Zn2IrBa (space group Cmcm, orthorhombic)
functional: DFT-r2SCAN
avg. Bader vol. (Ba): 28.5 Å3
avg. Bader vol. (Ir): 26.6 Å3
avg. Bader vol. (Zn): 18.5 Å3

Pt3Se4 (space group Fd-3m)
functional: DFT-r2SCAN
avg. Bader vol. (Pt): 20.5 Å3
avg. Bader vol. (Se): 21.1 Å3

Al5Pd6Hf (space group Immm, orthorhombic)
functional: DFT-r2SCAN
avg. Bader vol. (Hf): 12.3 Å3
avg. Bader vol. (Pd): 21.6 Å3
avg. Bader vol. (Al): 7.6 Å3

SnMgSr2S5 (space group Cmc21, orthorhombic)
functional: DFT-r2SCAN
avg. Bader vol. (Sr): 18.8 Å3
avg. Bader vol. (Mg): 6.2 Å3
avg. Bader vol. (Sn): 17.4 Å3
avg. Bader vol. (S): 31.1 Å3

Sc2V4Al3C3 (space group C2/c)
functional: DFT-r2SCAN
avg. Bader vol. (Sc): 10.7 Å3
avg. Bader vol. (V): 10.4 Å3
avg. Bader vol. (Al): 19.8 Å3
avg. Bader vol. (C): 12.2 Å3

ordered Rb0.5Na0.5VO3 (space group C2/c, monoclinic)
functional: DFT-r2SCAN
avg. Bader vol. (Rb): 24.4 Å3
avg. Bader vol. (Na): 8.6 Å3
avg. Bader vol. (V): 7.7 Å3
avg. Bader vol. (O): 17.9 Å3

InI (space group Cmcm, orthorhombic)
functional: r2SCAN+rVV10
avg. Bader vol. (In): 28.0 Å3
avg. Bader vol. (I): 44.0 Å3

PaSc2CaS6 (space group R3, rhombohedral)
functional: DFT-r2SCAN
avg. Bader vol. (Ca): 13.9 Å3
avg. Bader vol. (Sc): 10.3 Å3
avg. Bader vol. (Pa): 20.9 Å3
avg. Bader vol. (S): 30.1 Å3